Computed values

Compound  Symmetry  Theory  Bulk modulus [GPa]
La5Au2Bi3Sb2  P-3m1, No. 164  r2SCAN+rVV10  66
BiZn3O3F5  P21/m, No. 11  r2SCAN+rVV10  124
CdBe4Te5  I-4m2, No. 119  r²SCAN  55
Zr4As5  P-3m1, No. 164  r²SCAN  100
TaNi4IrAuTe2  C2/m  r²SCAN  114
Mn4Co4Rh4SnSb3  P-43m, No. 215  r²SCAN  174
Ru3B  P-3m1, No. 164  r²SCAN  323
Nb5Cu4Pb5  Cmmm, No. 65  r2SCAN+U  50
CsCdInS3  C2/c, No. 15  r2SCAN+rVV10  33
KHf12B16Bi7  Pm  r2SCAN+rVV10  61
ZrPtSn  F-43m  r2SCAN+rVV10  151
BaLa2O4  Cmcm, No. 63  r²SCAN  99
KMnO4  Pnma, No. 62  r2SCAN+U  21
Ti6In2Al2N3  R-3m, No. 166  r²SCAN  146
BaAc3SbTe3  P4/mmm, No. 123  r2SCAN+rVV10  49
HfTa2Bi  P4/nmm, No. 129  r2SCAN+rVV10  79